First-principles data

dinickel silicide in Pnma, germanium substituting for silicon (GeSi), Δμi ≤ 0 and vacancy E_f ≥ 0 as the only bounds on the rich limits, no limits from other compounds; optB86b-vdW on r2SCAN geometries (remark: not checked against measurements); solution energy (Ni-rich, Ge from bulk Ge) -0.87 eV; solution energy (Si-rich, Ge from bulk Ge) 0.74 eV
Mg_i in amorphous Ni50Zr50, initial guess: largest voids, structure relaxed, mean across sites; RPBE on r2SCAN geometries (remark: not checked against measurements; a learned potential made the glass); solution energy (against bulk Mg) 0.60 eV; solution energy at the easiest hop's saddle (against bulk Mg) 1.64 eV
rhodium aluminide in Pm-3m, sodium substituting for rhodium (NaRh), Δμi ≤ 0 and vacancy E_f ≥ 0 as the only bounds on the rich limits, no limits from other compounds; DFT-r2SCAN (remark: not checked against measurements); solution energy (Rh-rich, Na from bulk Na) 3.65 eV; solution energy (Al-rich, Na from bulk Na) 1.87 eV
zirconium in P63/mmc, substitutional platinum dopant (PtZr); PBEsol on r2SCAN geometries (remark: not checked against measurements); solution energy (against bulk Pt) -1.26 eV
niobium diboride in P6/mmm, Cl bound to the B vacancy, Cl neighboring 1 B, incl. B vacancy formation, μ_Cl from Cl2(g), μ_B from pure B; PBEsol on rescaled r2SCAN geometries (remark: not checked against measurements; the real crystal is probably full of vacancies, unlike this ideal one); solution energy (without zero-point energy) 7.99 eV; solution energy (with zero-point energy from r2SCAN) 8.03 eV
zirconium mononitride in Fm-3m, iridium substituting for zirconium (IrZr), Δμi ≤ 0 and vacancy E_f ≥ 0 as the only bounds on the rich limits, no limits from other compounds; optB86b-vdW on r2SCAN geometries (remark: not checked against measurements); solution energy (Zr-rich, Ir from bulk Ir) 5.36 eV; solution energy (N-rich, Ir from bulk Ir) 2.54 eV
Ti2AlC in P63/mmc, chlorine interstitial (Cl(i)), most favorable position, Cl surrounded by 2 Ti and 3 Al atoms, supplied by HCl decomposition with H2 evolution; DFT-r2SCAN (remark: not checked against measurements); solution energy (without zero-point energy) 1.69 eV; solution energy (with zero-point energy) 1.69 eV
ScAl in Pm-3m, silicon substituting for scandium (SiSc); PBEsol on r2SCAN geometries (remark: not checked against measurements; may not be converged with the cell's size); solution energy (against bulk Si and bulk Sc) 1.33 eV
IrSi in Pnma, W on Si's site, rich limits set by the pure elements or spontaneous vacancies, ignoring other compounds; PBEsol on r2SCAN geometries (remark: not checked against measurements); solution energy (Ir-rich, W from bulk W) 1.28 eV; solution energy (Si-rich, W from bulk W) 2.74 eV
Ir_i in amorphous Al2SiO5, q = 0, average of the lowest-energy sites of the cells; PBEsol on r2SCAN geometries (remark: not checked against measurements; a learned potential made the glass); solution energy (against bulk Ir) 4.15 eV; solution energy (against a free Ir atom) -4.23 eV
hafnium mononitride in Fm-3m, lanthanum substituting for hafnium (LaHf), Δμi ≤ 0 and vacancy E_f ≥ 0 as the only bounds on the rich limits, no limits from other compounds; RPBE on r2SCAN geometries (remark: not checked against measurements); solution energy (Hf-rich, La from bulk La) 1.37 eV; solution energy (N-rich, La from bulk La) 0.60 eV
osmium in P63/mmc, substitutional titanium dopant (TiOs); PBEsol on r2SCAN geometries (remark: not checked against measurements); solution energy (against bulk Ti) -1.05 eV
tantalum mononitride in P-62m, manganese substituting for nitrogen (MnN), Δμi ≤ 0 and vacancy E_f ≥ 0 as the only bounds on the rich limits, no limits from other compounds; optB86b-vdW on r2SCAN geometries (remark: not checked against measurements; may not be converged with the cell's size); solution energy (Ta-rich, Mn from bulk Mn) 4.10 eV; solution energy (N-rich, Mn from bulk Mn) 6.78 eV
zirconium boride in P6/mmm, lanthanum substituting for zirconium (LaZr); optB86b-vdW on r2SCAN geometries (remark: not checked against measurements; may not be converged with the cell's size); solution energy (against bulk La and bulk Zr) 4.09 eV
interstitial Ge atom in phosphosilicate glass with P/Si ratio 1/8, charge +2, Fermi level at the gap centre, ⟨lowest-energy site⟩ averaged over the simulation cells; r2SCAN+rVV10 on r2SCAN geometries (remark: not checked against measurements; the glass is a bond-switching model); solution energy (against bulk Ge) 2.75 eV; solution energy (against a free Ge atom) -1.31 eV
Nb2N in P-31m, In on Nb's site, rich limits set by the pure elements or spontaneous vacancies, ignoring other compounds; RPBE on r2SCAN geometries (remark: not checked against measurements); solution energy (Nb-rich, In from bulk In) 2.98 eV; solution energy (N-rich, In from bulk In) 1.76 eV
NbSi2 in P6222, interstitial P, most stable site, P next to 4 Si and 4 Nb, P taken from PH3 with release of H2; DFT-r2SCAN (remark: not checked against measurements); solution energy (without zero-point energy) 3.01 eV; solution energy (with zero-point energy) 2.83 eV
trinickel silicide in Pm-3m, phosphorus interstitial (P(i)), P at its most stable position, relative to P2 gas; r2SCAN+rVV10 on rescaled r2SCAN geometries (remark: not checked against measurements; the small cell strains the interstitial, raising its energy); solution energy (without zero-point energy) 1.92 eV; solution energy (with zero-point energy from r2SCAN) 1.97 eV
divanadium nitride in P-31m, rhodium substituting for nitrogen (Rh(N)), most stable of the symmetry-inequivalent sites, chemical-potential limits from the pure elements or the onset of spontaneous vacancies, other compounds neglected; optB86b-vdW on r2SCAN geometries (remark: not checked against measurements); solution energy (V-rich, Rh from bulk Rh) 3.01 eV; solution energy (N-rich, Rh from bulk Rh) 6.29 eV
vanadium mononitride in P-6m2, germanium substituting for nitrogen (Ge(N)), Δμi ≤ 0 and vacancy E_f ≥ 0 as the only bounds on the rich limits, no limits from other compounds; DFT-r2SCAN (remark: not checked against measurements); solution energy (V-rich, Ge from bulk Ge) 5.23 eV; solution energy (N-rich, Ge from bulk Ge) 7.94 eV
tungsten mononitride in Pm-3m, lanthanum substituting for tungsten (LaW), Δμi ≤ 0 and vacancy E_f ≥ 0 as the only bounds on the rich limits, no limits from other compounds; RPBE on r2SCAN geometries (remark: not checked against measurements); solution energy (W-rich, La from bulk La) 3.85 eV; solution energy (N-rich, La from bulk La) 3.38 eV
Zn_i in amorphous Ta39Al14N47, initial guess: largest voids, structure relaxed, mean across sites; DFT-r2SCAN (remark: not checked against measurements; a learned potential made the glass; the glass settled further at some sites); solution energy (against bulk Zn) 1.82 eV
Ta2AlC in P63/mmc, antimony substituting for carbon (SbC); RPBE on r2SCAN geometries (remark: not checked against measurements); solution energy (against bulk Sb and diamond) 8.78 eV
ruthenium monosilicide in Pm-3m, gold substituting for ruthenium (AuRu); DFT-r2SCAN (remark: not checked against measurements; may not be converged with the cell's size); solution energy (against bulk Au and bulk Ru) 4.03 eV